First-principles data

Q: What does PET-OMat-S (machine-learned potential) give for CrNi8 in I4/mmm (remark: without LO-TO splitting)?
A: The top zone-centre optical mode is 278 cm⁻¹.